First-principles data

Formula  Symmetry  System  Theory  Remark  Result
In3Ga2AlGeSb5  Fmm2, #42  middle pair  PBEsol  -  theoretical gap between filled and empty levels 0.000 eV
In7GaAs6Sb2  Pm  -  HSE06  -  theoretical gap between filled and empty levels 0.126 eV
zinc-blende HgTe  -  Ge-on-Te substitution (Ge_Te), 1 in 27  LDA  -  theoretical gap between filled and empty levels 0.000 eV
MgPb3Sn2Se6  P3m1  Sb substituting for Pb (site 2 of 3), 11.1% Sb  r2SCAN  -  theoretical gap between filled and empty levels 0.000 eV
Ga4Al3As6Sb  Cm, #8  neutral Al vacancy (V_Al) (site 1 of 3), 56-atom cell  mBEEF  -  theoretical gap between filled and empty levels 0.000 eV
L12 Pd3Sn  -  Ru-on-Sn substitution (Ru_Sn), 1 in 8  revPBE0  doubtful: the moment doesn't fit the electron count, so bands are partly filled on this k-mesh  theoretical gap between filled and empty levels 0.000 eV; net spin moment of the cell 2.75 μB; largest spin moment on one atom 2.633 μB
Cs2KCrBr6  Fm-3m  neutral F interstitial, 30-atom cell  HSE06  -  theoretical gap between filled and empty levels 1.599 eV; net spin moment of the cell 8 μB; largest spin moment on one atom 2.985 μB
beta-AgAlO2  -  Rh-on-Ag substitution (Rh_Ag), 1 in 8  HSE06  -  theoretical gap between filled and empty levels 1.007 eV; net spin moment of the cell 2 μB; largest spin moment on one atom 1.697 μB
Mg2Zn5O7  Imm2, #44  Cu-on-Zn substitution (Cu_Zn) (site 1 of 3), 1 in 10  PBEsol  -  theoretical gap between filled and empty levels 0.000 eV
ZrSe3  P21/m, #11  Cr-on-Se substitution (Cr_Se) (site 1 of 3), 1 in 24  LDA  doubtful: the moment doesn't fit the electron count, so bands are partly filled on this k-mesh  theoretical gap between filled and empty levels 0.000 eV
Hg7ZnSe3Te5  Cm, #8  neutral Hg vacancy (V_Hg) (site 2 of 7), 48-atom cell  HSE06  -  theoretical gap between filled and empty levels 0.000 eV
Pb3SnS4  Pmn21, #31  -  PBEsol  -  theoretical gap between filled and empty levels 0.072 eV
monoclinic Cu2SiS3  Cc, #9  vanadium-on-Si substitution, 1 in 6  revPBE0  -  theoretical gap between filled and empty levels 1.391 eV; net spin moment of the cell 1 μB; largest spin moment on one atom 1.395 μB
β-WSi2  -  Br-on-Si substitution (Br_Si), 1 in 18  HSE06  -  theoretical gap between filled and empty levels 0.000 eV
laitakarite (Bi4Se3)  -  Lu-on-Bi substitution (Lu_Bi) (3-fold site), 1 in 16  BEEF-vdW  -  theoretical gap between filled and empty levels 0.000 eV
LiFePO4  Cmcm, #63  Cu-on-Fe substitution (Cu_Fe), 1 in 4  HISS  -  theoretical gap between filled and empty levels 2.747 eV; net spin moment of the cell 13 μB; largest spin moment on one atom 3.596 μB
BeZnGe2As4  I-42m, #121  Se-on-As substitution (Se_As), 1 in 16  PBEsol  -  theoretical gap between filled and empty levels 0.000 eV
ordered Sn0.1875Ge0.4375Si0.375  R3m, #160  neutral Ge self-interstitial (Ge_i), 48-atom cell  r2SCAN  -  theoretical gap between filled and empty levels 0.000 eV
sulphotsumoite (Bi3Te2S)  -  Se-on-Te substitution (Se_Te) (6-fold site), 6.25% Se  rVV10  -  theoretical gap between filled and empty levels 0.000 eV
diamond-cubic Ge  Fd-3m, #227  substitutional Be atom (Be_Ge), 1 in 32  GFN1-xTB (tight binding)  -  theoretical gap between filled and empty levels 0.000 eV
A15 V3As  Pm-3n, #223  W-on-vanadium substitution (W_V), 1 in 24  HSE06  -  theoretical gap between filled and empty levels 0.000 eV
Cd2Hg2Zn3Te7  Cm, #8  neutral Cd on the Hg site (Cd_Hg) (site 2 of 2), 42-atom cell  vdW-DF3-opt2  -  theoretical gap between filled and empty levels 0.102 eV
ordered Mg0.25Cd0.75O  Cmmm, #65  neutral Mg vacancy (V_Mg), 32-atom cell  HSE06  -  theoretical gap between filled and empty levels 0.000 eV; largest spin moment on one atom 0.206 μB
LiLa2FeO6  R-3, #148  Zr-on-La substitution (Zr_La), 1 in 8  PBE0  not the ground state  theoretical gap between filled and empty levels 3.108 eV; net spin moment of the cell 11 μB; largest spin moment on one atom 2.698 μB
HfCoP  Pnma, #62  -  PBEsol  -  theoretical gap between filled and empty levels 0.000 eV
chalcostibite CuSbS2  Pnma  C substituting for S (3-fold site), 6.25% C  HSE06  -  theoretical gap between filled and empty levels 0.000 eV
Ruddlesden-Popper Ba2SnO4  I4/mmm, #139  Ni-on-Sn substitution (Ni_Sn), 1 in 5  PBE0  -  theoretical gap between filled and empty levels 3.289 eV
ZrCl2I2  P2/c, #13  S-on-Cl substitution (S_Cl), 1 in 12  DD-r2SCANH  -  theoretical gap between filled and empty levels 2.225 eV; net spin moment of the cell 1 μB; largest spin moment on one atom 0.410 μB
B1 YN  -  Pb-on-Y substitution (Pb_Y), 1 in 16  PBEsol  -  theoretical gap between filled and empty levels 0.000 eV
Ga4B2As3Sb3  P3m1, #156  -  SG4  -  theoretical gap between filled and empty levels 0.000 eV
Nb3Al2C  P4132, #213  Ga-on-Al substitution (Ga_Al), 1 in 8  PBEsol  -  theoretical gap between filled and empty levels 0.000 eV
Gd2CuS2Te2O14  P-1, #2  neutral O vacancy (V_O) (site 7 of 7), 42-atom cell  DD-RSH-CAM  -  theoretical gap between filled and empty levels 6.462 eV; net spin moment of the cell 30 μB; largest spin moment on one atom 6.988 μB